DFT results

thorium monocarbide (R-3m, No. 166); r2SCAN meta-GGA; density: 10.63 g/cm³; energy above competing phases: 45 meV/atom; cohesive energy: 7.15 eV/atom; states at Fermi level: 0.56 per eV per atom; vs measured: ThC (Fm-3m): density = 10.64 g/cm³ (X-ray density), cohesive energy = 1435 kJ/mol (heats of formation)
BaIrTe₃ (C2/c, No. 15); r2SCAN meta-GGA; formation energy: -0.87 eV/atom